Computed values

| crystal | space group | method | result |
|---|---|---|---|
| monoclinic magnesium tetrahydroaluminate | P2 | r²SCAN+rVV10 | volume 9.2 Å³/atom |
| Sr2CuNiO4 | I4/mmm | r²SCAN+U | formation energy -1.97 eV/atom |
| cubic ordered Rb0.25K0.75Br | Pm-3m | DFT-r2SCAN | magnetic moment 0.00 μB/atom |
| tetragonal Ni3Al6Si | I4/mmm | DFT-r2SCAN | calculated band gap 0.00 eV |
| hexagonal PaRu2Ga | P63/mmc | DFT-r2SCAN | density 12.01 g/cm³; cohesive energy 5.95 eV/atom; states at Fermi level 0.561 per eV per atom |
| rhombohedral strontium nitride iodide | R-3m | DFT-r2SCAN | density 4.86 g/cm³; energy above competing phases -68 meV/atom; cohesive energy 3.71 eV/atom |
| trigonal FeZrSbO6 | P312 | r²SCAN+U | volume 11.6 Å³/atom |
| KCaLaF6 | P-6 | DFT-r2SCAN | formation energy -4.07 eV/atom |